formula, space group, theory, Fermi-level density of states [per eV per atom]
Fe4RuAl5, P4/mmm, r2SCAN, 0.35
VB3, "R-3m, #166", r2SCAN, 0.13
CaPt5Sb2, "Immm, #71", r2SCAN, 0.74
V4FeGaC2, "P-6m2, #187", r2SCAN, 0.47
TiAgAl2, P4/mmm, r2SCAN, 0.54
PdAuZn5, P4/mmm, r2SCAN, 0.29
CoPt6Zn, "P4/mmm, #123", r2SCAN, 0.76
TiTaRhIr, "I-4m2, #119", r2SCAN, 0.80
TiNb4In, Cmmm, r2SCAN, 0.74
Sr2PdAu4Sn3, P-4m2, r2SCAN, 0.41
La3ZnGe2, "Pnma, #62", r2SCAN, 0.48
Ba3Fe2RuO9, "P-3m1, #164", r2SCAN+U, 0.44
BaAu4Sn6, "P-6m2, #187", r2SCAN, 0.36
Ba2AuBi3, "Pmm2, #25", r2SCAN+rVV10, 0.38
HfTi2ZnN, P4/mmm, r2SCAN, 0.52
TiAg3Au12, "P4/mmm, #123", r2SCAN, 0.38
RuIr3, "I4/mmm, #139", r2SCAN, 0.83
Ti2RhPd2, "Cmcm, #63", r2SCAN, 0.61
LaAg2F6, C2/m, r2SCAN, 0.24
RhPt7Bi2Sb2, "I4/mmm, #139", r2SCAN, 0.65
NaEuVO4, "Cmcm, #63", r2SCAN, 0.11
Pr2Cr3Co14, R-3m, r2SCAN, 1.06
Nb2Au3, "I4/mmm, #139", r2SCAN, 0.66
ZnSnAs2, "R3m, #160", r2SCAN+rVV10, 0.017
BaNiSn2, "Cmmm, #65", r2SCAN, 0.58
Ba6Pt2P, "C2/m, #12", r2SCAN+rVV10, 0.45
Y2Pt4Ga3Si, "P-4m2, #115", r2SCAN, 0.29
Ca2Rh3AuSn4, "P-4m2, #115", r2SCAN, 0.58
Ti2SbN, "P63/mmc, #194", r2SCAN, 0.46
Mg5Pd6Cu, "Immm, #71", r2SCAN, 0.33
Zr4Zn2N, "Fd-3m, #227", r2SCAN, 0.73
CaYIn4, "Pmmm, #47", r2SCAN, 0.45